Calculated properties

r2SCAN+rVV10//rev-vdW-DF2 gives MoO₂F₂* dissociation to MoO₂F* + F* on Al/Mo(110) with 14.3 Al atoms/nm² (1.12 nm² of surface per periodic cell) (remark: the same calculation in rev-vdW-DF2 missed its lab check on clean surfaces' barriers; an adsorbed state may be short-lived; it may split as it lands) a barrier height from the adsorbed reactant to the transition state of 0.04 eV.
r2SCAN+rVV10//rev-vdW-DF2 predicts that the reaction HiPr-amd* → iPr-amd* + H* on Al/Cu-terminated θ-CuAl2(101) (HiPr-amd: N,N'-diisopropylacetamidine, iPr-amd: N,N'-diisopropylacetamidinate) (remark: the same calculation in rev-vdW-DF2 missed its lab check) has a barrier height from the adsorbed reactant to the transition state of 0.97 eV and a transition-state energy relative to the gas-phase reactant of -0.74 eV.
optB88-vdW//rev-vdW-DF2 predicts that the reaction Ru(EtCp)(dmpd)* → Ru(EtCp)* + dmpd* on Ru(10-15) precovered with 1.2 (EtCp) per nm² (1.69 nm² cell, dmpd: 2,4-dimethylpentadienyl) (remark: the same calculation in rev-vdW-DF2 missed its lab check on clean surfaces' barriers) has a barrier height from the adsorbed reactant to the transition state of 0.03 eV and a transition-state energy relative to the gas-phase reactant of -3.84 eV.
RPBE//rev-vdW-DF2 gives the reaction Zr(CH3O)(MeCp)2(CH3)* → Zr(cyclo[C(CH2)CHCHCHCH])(CH3O)(MeCp)(CH3)* + H* on Al-terminated D023-ZrAl3(110) (remark: the reactant is unbound in this method, so this means little) a barrier height from the adsorbed reactant to the transition state of 1.76 eV.